DFT results

According to HSE06 ΔSCF on r2SCAN+rVV10 geometries, a surface N atom (bonded to 2 H and Si, and to Si of the adsorbate; donating an H bond to N; level with the adsorbate-free surface's top heavy atom) beside intact adsorbed SiH2 on Si3N4(0001) (β phase, NH2: 6.0 nm⁻², NH: 6.0 nm⁻²) (coverage 0.67 per nm²) (remark: its lab check passed, but had no case like this) has a core-level N 1s binding energy (from the vacuum level of the adsorbate-free surface, calibrated to one measured line) of 403.06 eV and a core-level N 1s binding-energy shift (relative to the substrate's own line) of 2.62 eV.
At the PBEsol ΔSCF on r2SCAN+rVV10 geometries level, an N atom (bonded to 2 C and Ta; N-C 1.45 Å, N-Ta 2.08 Å) of intact adsorbed Ta(NMe2)5 on clean Ir(111) (coverage 0.98 per nm²) (remark: its lab check passed, but had no case like this; partly dissociated, with a bond stretched by over 18%; the hole is probably overscreened in this small cell; a charge-transfer final state, so the main line may lie higher) shows a core-level N 1s binding energy (from the Fermi level, calibrated to one measured line) of 397.85 eV.
At the PBEsol ΔSCF on r2SCAN+rVV10 geometries level, an N atom (in a molecule with no bond to the surface; bonded to 2 H and C; accepting an H bond from O, donating an H bond to O) of intact adsorbed aniline on Si(100)-(2×1) with one OH and one H coadsorbed on each dimer in a non-alternating arrangement along the row (coverage 0.85 per nm²) shows a core-level N 1s binding energy (from the vacuum level of the adsorbate-free surface, calibrated to one measured line) of 404.36 eV.
According to PBEsol ΔSCF on r2SCAN+rVV10 geometries, an N atom (in C4H12NSi; bonded to 2 C and Si, and to Al of the surface) of reacted SiMe2(NMe2)2 (split into C4H12NSi (on Al and N) and C2H6N (on Al)) on bare AlN(10-10) (coverage 1.08 per nm²) (remark: its lab check passed, but had no case like this; other products may be lower) has a core-level N 1s binding energy (from the vacuum level of the adsorbate-free surface, calibrated to one measured line) of 404.70 eV and a core-level N 1s binding-energy shift (relative to the substrate's own line) of 3.34 eV.